Relaxed structures from a DFT study of the reaction BCl2* → BCl* + Cl* (decomposition of an adsorbed fragment; the group's Cl moves to a surface Ge atom that is three or more bonds from its site, and its B atom bonds to a surface Ge atom that is bonded to its site) at neighbouring atoms of two dimers in one row (Ge-BCl2 and Ge-Cl) on otherwise clean Ge(001)-2×1

They can include metastable forms and reference structures, such as a clean host or a free molecule. Learned potentials proposed many of the starting structures, and made any amorphous part.

A slab (BCl3Ge112H34), relaxed in r2SCAN+rVV10 with the first 64 atoms held:
150
Lattice="16.001 0 0 0 16.001 0 0 0 25" pbc="T T F"
H 2 0.829 6
H 6 0.829 6
H 10.001 0.829 6
H 14.001 0.829 6
H 2 3.171 6
H 6 3.171 6
H 10.001 3.171 6
H 14.001 3.171 6
H 2 4.829 6
H 6 4.829 6
H 10.001 4.829 6
H 14.001 4.829 6
H 2 7.171 6
H 6 7.171 6
H 10.001 7.171 6
H 14.001 7.171 6
H 2 8.83 6
H 6 8.83 6
H 10.001 8.83 6
H 14.001 8.83 6
H 2 11.172 6
H 6 11.172 6
H 10.001 11.172 6
H 14.001 11.172 6
H 2 12.83 6
H 6 12.83 6
H 10.001 12.83 6
H 14.001 12.83 6
H 2 15.172 6
H 6 15.172 6
H 10.001 15.172 6
H 14.001 15.172 6
Ge 2 2 7
Ge 6 2 7
Ge 10.001 2 7
Ge 14.001 2 7
Ge 2 6 7
Ge 6 6 7
Ge 10.001 6 7
Ge 14.001 6 7
Ge 2 10.001 7
Ge 6 10.001 7
Ge 10.001 10.001 7
Ge 14.001 10.001 7
Ge 2 14.001 7
Ge 6 14.001 7
Ge 10.001 14.001 7
Ge 14.001 14.001 7
Ge 0 2 8.414
Ge 4 2 8.414
Ge 8.001 2 8.414
Ge 12.001 2 8.414
Ge 0 6 8.414
Ge 4 6 8.414
Ge 8.001 6 8.414
Ge 12.001 6 8.414
Ge 0 10.001 8.414
Ge 4 10.001 8.414
Ge 8.001 10.001 8.414
Ge 12.001 10.001 8.414
Ge 0 14.001 8.414
Ge 4 14.001 8.414
Ge 8.001 14.001 8.414
Ge 12.001 14.001 8.414
Ge 4.024 0.006 9.841
Ge 7.962 0.004 9.837
Ge 12.011 0.007 9.837
Ge 15.939 0 9.823
Ge 4.039 3.993 9.809
Ge 7.973 3.999 9.811
Ge 12.054 3.987 9.817
Ge 15.981 3.994 9.822
Ge 4.013 8.007 9.817
Ge 7.961 8.003 9.822
Ge 12.044 8.012 9.8
Ge 15.962 8.005 9.81
Ge 4.056 11.996 9.831
Ge 7.976 11.997 9.825
Ge 12.028 11.994 9.844
Ge 15.972 12.002 9.833
Ge 2.021 3.997 11.144
Ge 10.01 3.964 11.121
Ge 1.978 8 11.148
Ge 10.016 8.03 11.113
Ge 2.023 11.999 11.149
Ge 1.968 15.998 11.15
Ge 9.978 0.018 11.194
Ge 9.984 11.977 11.187
Ge 6.002 3.992 11.292
Ge 14.023 3.975 11.321
Ge 5.976 8.015 11.303
Ge 14.002 8.014 11.298
Ge 6.03 11.989 11.342
Ge 14.006 12.011 11.341
Ge 13.976 15.998 11.333
Ge 6.002 0.018 11.352
Ge 10.14 6 12.397
Ge 1.988 1.999 12.538
Ge 2.023 5.997 12.53
Ge 1.997 9.999 12.54
Ge 1.997 13.997 12.542
Ge 10.025 13.999 12.54
Ge 9.986 2.025 12.6
Ge 9.971 9.962 12.576
Ge 5.96 6 12.708
Ge 14.079 6.002 12.722
Ge 5.99 2.037 12.822
Ge 13.973 1.99 12.808
Ge 5.993 9.977 12.82
Ge 14.015 9.997 12.781
Ge 5.982 14.004 12.79
Ge 13.978 14.008 12.813
Ge 8.166 6.026 13.763
Ge 11.987 5.97 13.984
Ge 0.068 1.858 14.13
Ge 3.893 2.141 14.143
Ge 3.927 5.867 14.132
Ge 0.111 6.126 14.118
Ge 0.087 9.861 14.14
Ge 11.907 10.021 14.076
Ge 3.904 10.129 14.142
Ge 3.907 13.869 14.144
Ge 8.092 13.999 14.092
Ge 0.077 14.126 14.131
Ge 11.876 14.099 14.146
Ge 11.874 1.924 14.153
Ge 8.06 2.187 14.238
Ge 8.084 9.869 14.189
Ge 3.009 0.002 14.922
Ge 0.974 3.986 14.904
Ge 3.016 7.994 14.919
Ge 0.98 11.997 14.92
Ge 9.076 0.068 15.01
Ge 11.304 7.944 15.232
Ge 11.352 4.033 15.299
Ge 8.806 11.964 15.323
Ge 11.312 12.027 15.345
Ge 8.876 4.25 15.447
Ge 8.82 7.81 15.462
Ge 11.456 0.009 15.742
Ge 0.618 15.994 15.745
Ge 3.358 4.01 15.754
Ge 0.62 7.986 15.755
Ge 3.374 11.998 15.762
B 7.957 6.011 16.073
H 11.889 4.123 16.735
Cl 6.291 6.002 16.671
H 11.779 11.978 16.806
Cl 12.158 7.88 17.247
Cl 8.049 12.055 17.372

A slab (BCl3Ge112H32), relaxed in r2SCAN+rVV10 with the first 64 atoms held:
148
Lattice="16.001 0 0 0 16.001 0 0 0 25" pbc="T T F"
H 2 0.829 6
H 6 0.829 6
H 10.001 0.829 6
H 14.001 0.829 6
H 2 3.171 6
H 6 3.171 6
H 10.001 3.171 6
H 14.001 3.171 6
H 2 4.829 6
H 6 4.829 6
H 10.001 4.829 6
H 14.001 4.829 6
H 2 7.171 6
H 6 7.171 6
H 10.001 7.171 6
H 14.001 7.171 6
H 2 8.83 6
H 6 8.83 6
H 10.001 8.83 6
H 14.001 8.83 6
H 2 11.172 6
H 6 11.172 6
H 10.001 11.172 6
H 14.001 11.172 6
H 2 12.83 6
H 6 12.83 6
H 10.001 12.83 6
H 14.001 12.83 6
H 2 15.172 6
H 6 15.172 6
H 10.001 15.172 6
H 14.001 15.172 6
Ge 2 2 7
Ge 6 2 7
Ge 10.001 2 7
Ge 14.001 2 7
Ge 2 6 7
Ge 6 6 7
Ge 10.001 6 7
Ge 14.001 6 7
Ge 2 10.001 7
Ge 6 10.001 7
Ge 10.001 10.001 7
Ge 14.001 10.001 7
Ge 2 14.001 7
Ge 6 14.001 7
Ge 10.001 14.001 7
Ge 14.001 14.001 7
Ge 0 2 8.414
Ge 4 2 8.414
Ge 8.001 2 8.414
Ge 12.001 2 8.414
Ge 0 6 8.414
Ge 4 6 8.414
Ge 8.001 6 8.414
Ge 12.001 6 8.414
Ge 0 10.001 8.414
Ge 4 10.001 8.414
Ge 8.001 10.001 8.414
Ge 12.001 10.001 8.414
Ge 0 14.001 8.414
Ge 4 14.001 8.414
Ge 8.001 14.001 8.414
Ge 12.001 14.001 8.414
Ge 4.026 0.006 9.839
Ge 7.965 0.004 9.841
Ge 12.009 0.007 9.841
Ge 15.943 0 9.821
Ge 4.039 3.993 9.809
Ge 7.97 3.998 9.813
Ge 12.052 3.986 9.819
Ge 15.982 3.994 9.821
Ge 4.01 8.008 9.814
Ge 7.959 8.003 9.822
Ge 12.042 8.012 9.801
Ge 15.962 8.005 9.809
Ge 4.057 11.996 9.831
Ge 7.976 11.998 9.826
Ge 12.029 11.994 9.844
Ge 15.973 12.002 9.832
Ge 2.021 3.997 11.144
Ge 10.007 3.961 11.125
Ge 1.977 8 11.148
Ge 10.015 8.031 11.116
Ge 2.023 11.999 11.149
Ge 1.971 15.998 11.149
Ge 9.983 0.013 11.21
Ge 9.986 11.973 11.186
Ge 6 3.992 11.294
Ge 14.024 3.977 11.319
Ge 5.97 8.018 11.298
Ge 14.001 8.014 11.295
Ge 6.029 11.989 11.344
Ge 14.008 12.009 11.34
Ge 13.98 15.997 11.329
Ge 6 0.019 11.351
Ge 10.129 5.997 12.4
Ge 1.989 1.999 12.537
Ge 2.022 5.997 12.53
Ge 1.997 9.999 12.541
Ge 1.998 13.998 12.541
Ge 9.973 2.033 12.621
Ge 9.963 9.967 12.581
Ge 10.014 13.98 12.553
Ge 5.952 6.005 12.705
Ge 14.08 6.004 12.72
Ge 5.987 2.036 12.823
Ge 13.986 1.989 12.803
Ge 5.991 9.975 12.82
Ge 14.017 9.996 12.779
Ge 5.98 14.007 12.789
Ge 13.985 14.006 12.809
Ge 8.153 6.051 13.763
Ge 11.991 5.965 13.984
Ge 0.073 1.856 14.13
Ge 3.891 2.143 14.143
Ge 3.923 5.87 14.132
Ge 0.11 6.127 14.118
Ge 0.087 9.859 14.139
Ge 11.913 10.028 14.077
Ge 3.904 10.131 14.142
Ge 3.905 13.87 14.142
Ge 8.08 14 14.103
Ge 0.08 14.125 14.129
Ge 11.891 14.091 14.144
Ge 11.895 1.912 14.151
Ge 8.076 9.868 14.192
Ge 8.041 2.195 14.265
Ge 3.008 0.003 14.923
Ge 0.972 3.987 14.903
Ge 3.014 7.997 14.921
Ge 0.98 11.995 14.919
Ge 9.068 0.074 14.999
Ge 11.305 7.946 15.221
Ge 11.365 4.025 15.312
Ge 8.806 11.962 15.326
Ge 8.887 4.264 15.441
Ge 11.329 12.025 15.383
Ge 8.822 7.82 15.473
Ge 11.451 0.002 15.72
Ge 0.617 15.993 15.747
Ge 3.356 4.012 15.754
Ge 0.618 7.986 15.757
Ge 3.374 12 15.761
B 7.953 6.014 16.059
Cl 6.288 6.005 16.666
Cl 12.171 7.877 17.232
Cl 8.009 12.039 17.362
